Calculated properties

r2SCAN on r2SCAN+rVV10 geometries run on adsorbate-free Mo (110) facet, surface Mo atom (bonded to 10 Mo, and to 3 C of the adsorbate; 0.1 Å above the adsorbate-free surface's top heavy atom) beside reacted hexafluorobutadiene (split into C4F4 (on Mo) and 2 × F (on Mo)), coverage 0.89 per nm² (remark: other products may be lower) finished: Bader charge of Mo (ground state) = 0.35 e, Bader charge of Mo (with the core hole, counting its charge) = -0.11 e